Calculated properties

DFT (r2SCAN) predicts that Na₂Li₂Sr₂CaSi₂N₆ [Cm] has a V/N of 14 Å^3/atom. DFT (r2SCAN) gives LaAu₅ [P6/mmm] a V/N of 21 Å^3/atom. r2SCAN+rVV10 gives Pb2InTe2Br [Cmcm] a V/N of 33 Å^3/atom. DFT (r2SCAN) predicts that Cu₁₈Ni₄Te₁₅ [P4mm] has a V/N of 22 Å^3/atom.